First-principles data

Calculations on a C atom (bonded to 2 C and 2 Co) of intact adsorbed dicobalt hexacarbonyl tert-butylacetylene on fluorinated monoclinic HfO₂(-111) with a surface F density of 18.3 × 10¹⁴ cm⁻² (adsorbed at an areal density of 0.76/nm²) with r²SCAN on r²SCAN+rVV10 geometries (remark: the surface is metastable, as it has a lower form; a bond of the surface opens; less sure, as electrons probably drifted into a level that the hole pulls down) yield a C Bader charge (core-hole state, incl. hole charge) of -1.16 e and a change in adsorbate Bader electron population from the ground state to the core-hole state (overestimates electron transfer) of 0.05. Calculations on a C atom (in a molecule with no bond to the surface; bonded to 3 H and N; one of 2 alike) of intact adsorbed SiMe3(NMe2) on hydroxylated α-Al₂O₃ (0001) facet with bridge-bonded OH at a surface concentration of 15.3/nm² (adsorbed at an areal density of 0.73/nm²) with r²SCAN on r²SCAN+rVV10 geometries yield a ground-state Bader charge of C of 0.35 e, a C Bader charge (core-hole state, incl. hole charge) of -0.78 e and a change in adsorbate Bader electron population from the ground state to the core-hole state (overestimates electron transfer) of 0.07.